- protolytic elimination of CH3CHCH2 from Rh(CH2CHCH2)(CO)2 + HI to form RhI(CO)2 in the gas phase: ωB97M-V//ωB97X-D3(BJ) (remark: this method missed its lab check on activation energies) transition-state enthalpy at 298 K (relative to the separated reactants, singlet path, step 1 of 2) 15.6 kJ/mol
- homogeneous gas reaction HfF4 + SiH2 → Hf(SiH2F)F3 (bond insertion): PW6B95-D3(BJ)//ωB97X-D3(BJ) (remark: the same calculation in ωB97M-V missed its lab check on activation energies) transition-state enthalpy at 298 K (relative to the separated reactants, singlet path, step 2 of 2) -114.2 kJ/mol
- gas-phase ligand exchange Pt(acac)2 + Si2H6 → PtH(acac) + CH3C(O)CHC(CH3)OSiH2SiH3, acac: acetylacetonate: r2SCAN-D4//ωB97X-D3(BJ) (remark: not checked against measurements) transition-state enthalpy at 298 K (relative to the separated reactants, singlet path, step 1 of 2) 87.1 kJ/mol
- the gas-phase ligand exchange NbBr5 + AlH3 → NbHBr4 + AlH2Br: CCSD(T)//ωB97X-D3(BJ) (remark: not checked against measurements; its basis overbinds saddles with such heavy atoms, so the barrier is probably too low) transition-state enthalpy at 298 K (relative to the separated reactants, singlet path, step 2 of 2) -110.5 kJ/mol
- gas-phase reaction HN(CH3)2 + Si(OH)3(Si(OH)3) → SiH(OH)3 + Si(OH)3(N(CH3)2), second reactant: a molecular model of an oxygen vacancy, which is an Si-Si bond; surface modeled: silica: PW6B95-D3(BJ)//ωB97X-D3(BJ) (remark: not checked against measurements) transition-state enthalpy at 298 K (relative to the separated reactants, singlet path, step 1 of 2) 54.5 kJ/mol
- gas-phase ligand exchange WH2Cp2 + AlH3 → WH3Cp + AlH2Cp: ωB97M-V//ωB97X-D3(BJ) (remark: not checked against measurements; one step's saddle wasn't found in DFT; strong spin-orbit coupling is left out) transition-state enthalpy at 298 K (relative to the separated reactants, singlet path, step 1 of 2) 72.9 kJ/mol
- gas-phase ligand exchange Ru(MeCp)2 + AlH3 → RuH(MeCp) + AlH2(MeCp): ωB97M-V//ωB97X-D3(BJ) (remark: not checked against measurements) transition-state enthalpy at 298 K (relative to the separated reactants, singlet path, step 1 of 2) 70.6 kJ/mol
- the gas-phase oxidative addition Ir(EtCp) + CH4 → IrH(EtCp)(CH3): r2SCAN-D4//ωB97X-D3(BJ) (remark: the same calculation in ωB97M-V missed its lab check on activation energies; DFT didn't confirm the whole path; strong spin-orbit coupling is left out) transition-state enthalpy at 298 K (relative to the separated reactants, triplet path, step 2 of 2) -76.0 kJ/mol
- the gas-phase protolysis Pt(MeCp)(CH3)3 + HCOOH → Pt(HCOO)(MeCp)(CH3)2 + CH4: PBE0-D3(BJ)//ωB97X-D3(BJ) (remark: the same calculation in ωB97M-V missed its lab check on activation energies) transition-state enthalpy at 298 K (relative to the separated reactants, singlet path, step 1 of 2) 134.5 kJ/mol
- oxidative addition reaction IrCl3 + H2 → IrH2Cl3 in the gas phase: PW6B95-D3(BJ)//ωB97X-D3(BJ) (remark: the same calculation in ωB97M-V missed its lab check on activation energies; DFT didn't confirm the whole path; strong spin-orbit coupling is left out) transition-state enthalpy at 298 K (relative to the separated reactants, singlet path, step 2 of 2) -22.4 kJ/mol
- the gas-phase ligand exchange Rh(cod)Cp + AlCl3 → Rh(cod)Cl + AlCpCl2, cod: 1,5-cyclooctadiene: PBE0-D3(BJ)//ωB97X-D3(BJ) (remark: not checked against measurements) transition-state enthalpy at 298 K (relative to the separated reactants, singlet path, step 1 of 2) -23.4 kJ/mol
- exchange reaction GaF3(g) + BH3(g) → GaHF2(g) + BH2F(g): CCSD(T)//ωB97X-D3(BJ) (remark: not checked against measurements; its basis overbinds saddles with such heavy atoms, so the barrier is probably too low) transition-state enthalpy at 298 K (relative to the separated reactants, singlet path, step 2 of 2) -96.1 kJ/mol
- gas-phase addition of H2 to rhodium mono(acetylacetonate) producing RhH2(acac), acac: acetylacetonate: PW6B95-D3(BJ)//ωB97X-D3(BJ) (remark: the same calculation in ωB97M-V missed its lab check on activation energies; a ground state's spin is unsure; a lower saddle may exist) transition-state enthalpy at 298 K (relative to the separated reactants, singlet path, step 2 of 2) -54.7 kJ/mol
- the gas-phase ligand exchange WOCl4 + AlH3 → WH(O)Cl3 + AlH2Cl: ωB97M-V//ωB97X-D3(BJ) (ωB97X-V for some structures) (remark: not checked against measurements) transition-state enthalpy at 298 K (relative to the separated reactants, singlet path, step 2 of 2) -81.4 kJ/mol
- oxidative addition reaction Pt(CH3)2(CO) + H2 → PtH2(CH3)2(CO) in the gas phase: ωB97M-V//ωB97X-D3(BJ) (remark: this method missed its lab check on activation energies; strong spin-orbit coupling is left out) transition-state enthalpy at 298 K (relative to the separated reactants, triplet path, step 1 of 2) 180.2 kJ/mol
- gas-phase reaction C6H5NH2 + SiCl(OSiH3)3 → HCl + Si(OSiH3)3(NHC6H5), second reactant: a molecular model of a chloride; surface modeled: silica: ωB97M-V//ωB97X-D3(BJ) (remark: not checked against measurements) transition-state enthalpy at 298 K (relative to the separated reactants, singlet path, step 1 of 2) 33.4 kJ/mol
- MoO2I + SiCl3I abstraction channel of the gas-phase MoO2I2 + SiCl3 reaction: ωB97M-V//ωB97X-D3(BJ) (remark: this method missed its lab check on activation energies; part of the path wasn't followed, so the barrier may be higher) transition-state enthalpy at 298 K (relative to the separated reactants, doublet path) -0.6 kJ/mol
- the gas-phase ligand exchange WF6 + BH3 → WHF5 + BH2F: CCSD(T)//ωB97X-D3(BJ) (ωB97X-V for some structures) (remark: not checked against measurements; its basis overbinds saddles with such heavy atoms, so the barrier is probably too low) transition-state enthalpy at 298 K (relative to the separated reactants, singlet path, step 2 of 2) 18.4 kJ/mol
- the gas-phase reaction SiCl3(CH2CH2CH3) + Si(NH2)4 → Si(NH2)3(NHSiCl2(CH2CH2CH3)) + HCl, second reactant: a molecular model of an amino group; surface modeled: silicon nitride: ωB97M-V//ωB97X-D3(BJ) (remark: not checked against measurements) transition-state enthalpy at 298 K (relative to the separated reactants, singlet path, step 2 of 2) -6.4 kJ/mol
- exchange reaction MoF6(g) + AlH3(g) → MoHF5(g) + AlH2F(g): PBE0-D3(BJ)//ωB97X-D3(BJ) (remark: not checked against measurements) transition-state enthalpy at 298 K (relative to the separated reactants, singlet path, step 2 of 2) -91.9 kJ/mol
- addition reaction MoOF4 + BCl3 → Mo(BCl2O)ClF4 in the gas phase: PBE0-D3(BJ)//ωB97X-D3(BJ) (remark: not checked against measurements) transition-state enthalpy at 298 K (relative to the separated reactants, singlet path, step 1 of 2) 62.2 kJ/mol
- exchange reaction NbI5(g) + AlH(CH3)2(g) → NbHI4(g) + Al(CH3)2I(g): ωB97M-V//ωB97X-D3(BJ) (remark: not checked against measurements) transition-state enthalpy at 298 K (relative to the separated reactants, singlet path, step 2 of 2) -126.4 kJ/mol
- gas-phase ligand exchange Ir(C2H4)2Cp + AlCl3 → Ir(C2H4)2Cl + AlCpCl2: r2SCAN-D4//ωB97X-D3(BJ) (remark: not checked against measurements; a lower saddle may exist) transition-state enthalpy at 298 K (relative to the separated reactants, singlet path, step 1 of 2) 2.0 kJ/mol
- Ta(CH3)3Cl + SiH3Cl abstraction channel of the gas-phase Ta(CH3)3Cl2 + SiH3 reaction: PBE0-D3(BJ)//ωB97X-D3(BJ) (remark: the same calculation in ωB97M-V missed its lab check on activation energies; part of the path wasn't followed, so the barrier may be higher; strong spin-orbit coupling is left out) transition-state enthalpy at 298 K (relative to the separated reactants, doublet path) -16.4 kJ/mol
- the gas-phase ligand exchange MoF6 + TiCl4 → MoClF5 + TiCl3F: ωB97M-V//ωB97X-D3(BJ) (remark: not checked against measurements) transition-state enthalpy at 298 K (relative to the separated reactants, singlet path, step 2 of 2) 41.8 kJ/mol
- exchange reaction RhCl(CO)2(g) + BH3(g) → RhH(CO)2(g) + BH2Cl(g): CCSD(T)//ωB97X-D3(BJ) (remark: not checked against measurements; its basis overbinds saddles with such heavy atoms, so the barrier is probably too low) transition-state enthalpy at 298 K (relative to the separated reactants, singlet path, step 2 of 2) -127.9 kJ/mol
- the gas-phase oxidative addition RhCl(PF3)2 + H2 → RhH2Cl(PF3)2: r2SCAN-D4//ωB97X-D3(BJ) (remark: the same calculation in ωB97M-V missed its lab check on activation energies) transition-state enthalpy at 298 K (relative to the separated reactants, singlet path, step 2 of 2) -39.8 kJ/mol
- oxidative addition reaction RhH(CO)3 + H2 → RhH3(CO)3 in the gas phase: ωB97M-V//ωB97X-D3(BJ) (remark: this method missed its lab check on activation energies; a lower saddle may exist) transition-state enthalpy at 298 K (relative to the separated reactants, singlet path, step 1 of 2) -0.3 kJ/mol
- gas-phase reaction CoCp(CO)2 + Si(CH3)(OSiH3)3 → Co(CH3)(CO)2 + Si(OSiH3)3(cyclo[CHCHCHCHCH]), second reactant: a molecular model of a methyl; surface modeled: a low-k organosilicate: r2SCAN-D4//ωB97X-D3(BJ) (remark: not checked against measurements) transition-state enthalpy at 298 K (relative to the separated reactants, singlet path, step 2 of 2) 247.2 kJ/mol
- the gas-phase ligand exchange RhCl3 + BH3 → RhHCl2 + BH2Cl: CCSD(T)//ωB97X-D3(BJ) (remark: not checked against measurements; a ground state's spin is unsure; part of the path wasn't followed, so the barrier may be higher; its basis overbinds saddles with such heavy atoms, so the barrier is probably too low) transition-state enthalpy at 298 K (relative to the separated reactants, triplet path) -60.6 kJ/mol
- gas-phase reaction HfCpCl3 + cyclo[OSiH2OSiH2OSiH2OSiH2] → Hf(OSiH2OSiH2OSiH2OSiH2Cl)CpCl2, second reactant: a molecular model of a siloxane ring of four Si; surface modeled: silica: r2SCAN-D4//ωB97X-D3(BJ) (remark: not checked against measurements; part of the path wasn't followed, so the barrier may be higher) transition-state enthalpy at 298 K (relative to the separated reactants, singlet path) 60.5 kJ/mol
- exchange reaction TiBr4(g) + Zn(C2H5)2(g) → Ti(C2H5)Br3(g) + Zn(C2H5)Br(g): PW6B95-D3(BJ)//ωB97X-D3(BJ) (remark: not checked against measurements; part of the path wasn't followed, so the barrier may be higher) transition-state enthalpy at 298 K (relative to the separated reactants, singlet path) -13.5 kJ/mol